Calculated properties

antiperovskite SnY3C by PBEsol+SOC → mean density of states in a window of roughly ±0.2 eV centred on E_F 0.450 states/eV per atom